Calculated properties

In6HfS8 (Fm-3m) was studied in r²SCAN, where its crystal density equals 5.37 g/cm3, its energy above the convex hull of competing phases equals 146 meV/atom, its cohesive energy of the solid equals 3.73 eV per atom and its density of states at the Fermi level equals 0.46 per eV per atom.
LiAlO₂ (Ia-3d) was studied in r²SCAN, where its crystal density equals 2.24 g/cm3, its energy above the convex hull of competing phases equals 46 meV/atom and its cohesive energy of the solid equals 5.63 eV per atom. Experiment gives LiAlO2 (γ, P41212) a density of 2.55 g/cm³.
RuSi (F-43m) was studied in r2SCAN+rVV10, where its crystal density equals 5.87 g/cm3, its energy above the convex hull of competing phases equals 987 meV/atom and its cohesive energy of the solid equals 5.44 eV per atom. When RuSi (cubic) is measured, the density is 8.246 g/cm³.
Within r²SCAN, Ba₃Hf₃Si₂O₁₃ (P-62m) is found to have a crystal density of 6.64 g/cm3, an energy above the convex hull of competing phases of 33 meV/atom and a cohesive energy of the solid of 6.87 eV per atom.
Ni(ClO3)2 (Pa-3) was studied in r2SCAN+U, where its crystal density equals 3.03 g/cm3 and its energy above the convex hull of competing phases equals 73 meV/atom.
KNa₈V₃O₃S₉ (Cc) was studied in PBEsol, where its crystal density equals 2.29 g/cm3 and its energy above the convex hull of competing phases equals 7 meV/atom.
Cs3Rb5(SH)4I4 (P4) was studied in r2SCAN+rVV10, where its crystal density equals 3.84 g/cm3, its energy above the convex hull of competing phases equals 31 meV/atom and its cohesive energy of the solid equals 2.94 eV per atom.
Ca₂TiNbO₆ (P2₁/c) was studied in r2SCAN+rVV10, where its crystal density equals 4.53 g/cm3, its energy above the convex hull of competing phases equals 8 meV/atom, its cohesive energy of the solid equals 6.66 eV per atom and its density of states at the Fermi level equals 0.26 per eV per atom.
Within r2SCAN+rVV10, FeTiTe (F-43m) is found to have a crystal density of 7.77 g/cm3, an energy above the convex hull of competing phases of 129 meV/atom and a cohesive energy of the solid of 4.55 eV per atom.
PtAuInBi (P3m1) was studied in r²SCAN, where its crystal density equals 12.99 g/cm3, its energy above the convex hull of competing phases equals 51 meV/atom, its cohesive energy of the solid equals 3.73 eV per atom and its density of states at the Fermi level equals 0.39 per eV per atom.
Within r²SCAN, ZrRuPo (F-43m) is found to have a crystal density of 10.06 g/cm3, an energy above the convex hull of competing phases of 103 meV/atom and a cohesive energy of the solid of 5.24 eV per atom.
LiCaPO₄ (P6₃) was studied in r²SCAN, where its crystal density equals 2.91 g/cm3, its energy above the convex hull of competing phases equals 4 meV/atom and its cohesive energy of the solid equals 5.55 eV per atom.
MgScAlTiO6 (R3) was studied in r²SCAN, where its crystal density equals 3.98 g/cm3 and its cohesive energy of the solid equals 6.46 eV per atom.
Within r²SCAN, Ca₃MgZn₆N₆F₂ (R3m) is found to have a crystal density of 5.03 g/cm3, an energy above the convex hull of competing phases of 45 meV/atom and a cohesive energy of the solid of 3.69 eV per atom.
LuBiCl₆ (C2) was studied in PBEsol, where its crystal density equals 3.82 g/cm3 and its energy above the convex hull of competing phases equals -1 meV/atom.
Within r²SCAN, AgCd2AlS4 (I-42m) is found to have a crystal density of 4.35 g/cm3, an energy above the convex hull of competing phases of 0 meV/atom and a cohesive energy of the solid of 3.41 eV per atom.
Within r2SCAN+rVV10, Mg₄HgCd₂ZnSb₁₆ (P1) is found to have a crystal density of 5.73 g/cm3, an energy above the convex hull of competing phases of 44 meV/atom and a cohesive energy of the solid of 2.49 eV per atom.
rhombohedral GeSe (R3m) was studied in r2SCAN+rVV10, where its crystal density equals 5.49 g/cm3, its energy above the convex hull of competing phases equals 54 meV/atom and its cohesive energy of the solid equals 3.57 eV per atom. When GeSe (Pnma) is measured, the cohesive energy is 642 kJ/mol, or 3.33 eV per atom (heats of formation). When GeSe (orthorhombic, Pnma) is measured, the density is 5.6 g/cm³ (298 K).
Sn₄AsSe₃ (R-3m) was studied in r2SCAN+rVV10, where its crystal density equals 6.31 g/cm3, its energy above the convex hull of competing phases equals 50 meV/atom, its cohesive energy of the solid equals 3.43 eV per atom and its density of states at the Fermi level equals 0.37 per eV per atom.
Within r2SCAN+U, SrCu₂O₃ (Cmmm) is found to have a crystal density of 5.50 g/cm3 and an energy above the convex hull of competing phases of 10 meV/atom.
Within r2SCAN+rVV10, HgP₂ (Pna2₁) is found to have a crystal density of 6.39 g/cm3, an energy above the convex hull of competing phases of 3 meV/atom and a cohesive energy of the solid of 2.61 eV per atom.
Within r²SCAN, GaAl3Se6 (P6) is found to have a crystal density of 2.04 g/cm3, an energy above the convex hull of competing phases of 45 meV/atom and a cohesive energy of the solid of 3.76 eV per atom.
Within r²SCAN, AgGa2Si2AsP4 (P21) is found to have a crystal density of 4.13 g/cm3, an energy above the convex hull of competing phases of 4 meV/atom and a cohesive energy of the solid of 3.72 eV per atom.
Rh3Cu2Al5 (R-3m) was studied in r²SCAN, where its crystal density equals 7.20 g/cm3, its energy above the convex hull of competing phases equals 69 meV/atom, its cohesive energy of the solid equals 4.97 eV per atom and its density of states at the Fermi level equals 0.32 per eV per atom.